Computed values

With HSE06, we obtain for BaSbS2F [P4/nmm] a calculated energy band gap of 0.70 eV.
With r²SCAN+U shifted to the HSE06 gap, we obtain for cubic lanthanum nickel manganite [Fm-3m] a direct absorption coefficient at 589 nm of 0.00 per μm and an ideal PCE at 0.5 μm absorber thickness (direct transitions only) of 1.2 %.
With r2SCAN, we obtain for orthorhombic Al₃Fe₃Cr₂ [Immm] a nearest-neighbour bond length d(Cr–Fe) of 2.46 angstrom and a nearest-neighbour bond length d(Fe–Al) of 2.49 angstrom.
Calculations on monoclinic AuUP₂O₈ [C2/m] with r²SCAN+U yield a V_zz at the P nucleus of -3.48 ×10²¹ V/m² and an asymmetry parameter of the electric field gradient at P of 0.33.